Calculated properties

Q: What does PBEsol give for YAg<sub>3</sub>Ge (P4mm)?
A: The volume is 19.8 Å³ per atom.